| Crystal | Space group | Case | Theory | Calculated bandgap [eV] |
|---|---|---|---|---|
| Cu₃AsTe₄ | Pmn2₁ | - | HISS | 0.00 |
| Hf₄TiC₅ | I4/m | - | HSE06 | 0.00 |
| Sc4IrCo2 | R-3m | (10-11) surface, 11.2 Å film | HSE06 | 0.00 |
| Ir₂Rh(101) surface | P4/mmm | 10.5 Å film | rev-vdW-DF2 | 0.00 |
| SrCa₅SeTe₅ | Cm | - | TASK | 2.85 |
| Rb₃LuF₆(010) surface | C2/m | 9.9 Å film | HSE06 | 7.08 |
| NaLiO₂ | P6₃/mmc | - | SCAN+rVV10 | 2.29 |
| SrY4Rh5 | P4/mmm | - | r2SCAN+SOC | 0.00 |
| Ta₂W₆NbMo | Amm2 | - | HSE06 | 0.00 |
| Ga₃BP₄ | Pmm2 | - | MVS | 1.33 |
| BaCu₂Al(10-10) surface | R-3m | 7.4 Å film | HSE06 | 0.00 |
| AlTaO4 | P2/c | - | HSE06 | 5.21 |
| Nb₂WTiO₈ | Cmmm | - | r²SCAN | 0.00 |
| AuCuNi₃Sn₂(010) surface | Cm | 5.9 Å film | r²SCAN | 0.00 |
| VSn₂ | - | thin (0001)-oriented layer, about 7 Å thick, with Pb for the outermost Sn | HSE06 | 0.00 |
| Sc₄Pd₂NiZn(11-20) surface | R-3m | 6.9 Å film | HSE06 | 0.00 |
| PdCu₂Sn₄(10-11) surface | R-3m | 3.7 Å film | rMS-RPBEl | 0.00 |
| AuBe5-type UNi₅ | - | - | HSE06 | 0.00 |
| Ni2Cu3Al3 | P-62m | (10-10) surface, 11.2 Å film | HSEsol | 0.00 |
| Cs₂CaF₄(001) surface | I4/mmm | 14.7 Å film | HSE06 | 6.88 |
| MgCdSeTe | Cc | - | r²SCAN | 1.97 |
| KInTe₂(100) surface | I4/mcm | 12.8 Å film | HSE06 | 2.15 |
| YScSb₂ | P-3m1 | - | HSE06 | 0.00 |
| SrHSBr(11-20) surface | P6₃mc | 7.0 Å film | HSE12s | 4.26 |
| Ba2N2F | C2/c | (010) surface, 6.2 Å film | HSE06 | 0.00 |
| LaZnAl(110) surface | C2/m | 15.8 Å film | HSE06 | 0.00 |
| Zr₃RhPd₂Al₃ | P-62m | - | HSE06 | 0.00 |
| Sr₂Zn₃As₂O₂(100) surface | I4/mmm | 6.1 Å film | r²SCAN | 0.63 |
| CaHgI₂(11-20) surface | R-3m | 11.0 Å film | HSE06 | 3.90 |
| ZrSb(010) surface | Cmcm | 5.2 Å film | r²SCAN | 0.00 |
| Hf₂SiGeO₈ | I-4m2 | - | OFR2 | 4.95 |
| TaPd₂(010) surface | Immm | 9.6 Å film | PBEsol | 0.00 |